Computed values

When C on O's site next to a vacancy of O in HfO2 (space group Pca21) (charge +1, spin 1/2, on the O site with 4 Hf at a mean 2.18 Å and the O site with 4 Hf at a mean 2.18 Å, about C1 symmetry, nucleus: O with 3 Hf at 2.03 to 2.13 Å, 2.78 Å from the atom with the most spin) is calculated with r2SCAN on HSE06 geometries (remark: this charge is never the stable one; the electron may be partly the host's own; in a test radical the isotropic part was over 25% off the all-electron value), the Fermi contact hyperfine coupling a_iso of ¹⁷O is -15.3 MHz and the ¹⁷O dipolar hyperfine coupling T (A∥ = a_iso + 2T) is -6.99 MHz.
We ran r2SCAN on HSE06 geometries on the (Zr_{Al} + N_{O}) complex in α-Al2O3 (space group R-3c) (charge +1, spin 1/2, about C1 symmetry, nucleus: O with 4 Al at 1.85 to 2.02 Å, 2.62 Å from the atom with the most spin) (remark: in a test radical the isotropic part was over 25% off the all-electron value) and found that its Fermi contact hyperfine coupling a_iso of ¹⁷O is -17.1 MHz and its ¹⁷O dipolar hyperfine coupling T (A∥ = a_iso + 2T) is -8.52 MHz.
We ran DD-PBE0 on HSE06 geometries on the point defect Be_{Ga} in monoclinic Ga2O3 (charge +1, spin 1, on the Ga site with 4 O at a mean 1.84 Å, about C1 symmetry, nucleus: O with 3 Ga at 1.87 to 1.99 Å, 4.65 Å from the atom with the most spin) (remark: a lower, rearranged state exists) and found that its Fermi contact hyperfine coupling a_iso of ¹⁷O is -23.8 MHz, its ¹⁷O dipolar hyperfine coupling T (A∥ = a_iso + 2T) is -17.4 MHz, its electric quadrupole interaction constant eQV_zz/h of O-17 is 1.79 MHz and its atomic spin population (Voronoi partitioning) is 0.203 electrons.
When the (La_{Zr} + La_{Zr}) complex in ordered Hf0.5Zr0.5O2 (space group Pc) (polar orthorhombic phase, Hf and Zr in alternate (001) planes, charge -1, spin 1/2, about C1 symmetry, nucleus: O with 1 O at 2.06 Å, 2 Hf at 2.17 to 2.36 Å and 2 Zr at 2.23 to 2.27 Å, 2.06 Å from the atom with the most spin) is calculated with r2SCAN on HSE06 geometries (remark: this charge is never the stable one; in a test radical the isotropic part was over 25% off the all-electron value), the Fermi contact hyperfine coupling a_iso of ¹⁷O is -91.3 MHz and the ¹⁷O dipolar hyperfine coupling T (A∥ = a_iso + 2T) is -63.0 MHz.
When the (O_{i} + Cl_{O}) complex in baddeleyite (ZrO2) (charge -2, spin 1/2, on the O site with 3 Zr at a mean 2.09 Å, about C1 symmetry, nucleus: O with 3 Zr at 2.10 to 2.19 Å and 1 O at 2.37 Å, part of the defect, 3.4 Å from the atom with the most spin) is calculated with r2SCAN on HSE06 geometries (remark: in a test radical the isotropic part was over 25% off the all-electron value), the Fermi contact hyperfine coupling a_iso of ¹⁷O is -3.45 MHz and the ¹⁷O dipolar hyperfine coupling T (A∥ = a_iso + 2T) is -0.89 MHz.